We ran r²SCAN+rVV10 on monoclinic cupric selenite in C2/m and found that its calculated bandgap is 1.1 eV. Experimentally, CuSeO3 (phase not stated) has a band gap of 3.9 eV. When tetragonal Na5LuMo4O16 (sodium lutetium molybdenum oxide) in I4_1/a is calculated with DFT (r2SCAN), the ∂Eg/∂p is -2.6 meV/GPa, the calculated volumetric deformation potential of the energy gap is 0.15 eV, the calculated dE_g^dir/d ln V is 0.15 eV and the bulk modulus of elasticity is 57.8 GPa. When trigonal AsBiGaO6 in P-31c is calculated with DFT (r2SCAN), the ρλ figure of merit along the worst transport axis is 31.6 ×10⁻¹⁶ Ω m². We ran DFT (r2SCAN) on trigonal Sr-Mg-Zn compound Sr2MgZn6 in P-3m1 and found that its average QTAIM charge of Sr is 1.29 e, its average QTAIM charge of Mg is 1.16 e and its average QTAIM charge of Zn is -0.62 e.